First-principles data

[PBEsol on r2SCAN+rVV10 geometries] a free-standing (111) film of 5 cation layers cut from polar orthorhombic (Pca21) ZrO2, polar axis c, with 5 H2O taken up on each face per 46 Å² cell (remark: not checked against measurements; some molecules are loosely bound and turn easily; sensitive to the arrangement of H): vacuum level at the polarization's positive face minus that at its negative face = -1.88 eV
[rev-vdW-DF2] antiparallel bilayer of GaS on H-MoTe2 midway between AbA BaaB and AbA CbbC stacking, sites labeled bottom to top, uppercase for anions and lowercase for cations, strained to the same lattice parameter (remark: not checked against measurements): electrostatic potential step (vacuum above minus below) = 6.3 mV
[r2SCAN+rVV10] non-crystalline Ta2O5 with 4.7 surface OH groups per square nanometer, butanethiol adsorbed, 1.27 nm² supercell (remark: one patch of a glass that a learned potential made; the slab has a lower form): shortest distance from the molecule's S to the surface's Ta = 2.76 Å, net Bader charge of the adsorbed molecule = 0.12 e
[PBE0-D3(BJ)/SMD//B3LYP-D4] Si–N bond-breaking reaction between HF2⁻ and a cluster mimicking silicon nitride (Si(NH2)2F-NH2) under aqueous conditions, 3 extra explicit H2O, [etchant] = 1 M, associative pathway (remark: this method missed its lab check): Gibbs energy of the reactant complex relative to the separated reactants (25 °C) = 28.0 kJ/mol, Gibbs energy of the first transition state relative to the separated reactants (Si-F forms, 25 °C) = 41.8 kJ/mol, Gibbs energy of the first intermediate relative to the separated reactants (adduct, 25 °C) = -28.9 kJ/mol, Gibbs energy of the second intermediate relative to the separated reactants (adduct, 25 °C) = -29.6 kJ/mol, Gibbs energy of the second transition state relative to the separated reactants (Si-N breaks, 25 °C) = -4.8 kJ/mol, Gibbs energy of the product complex relative to the separated reactants (25 °C) = -63.6 kJ/mol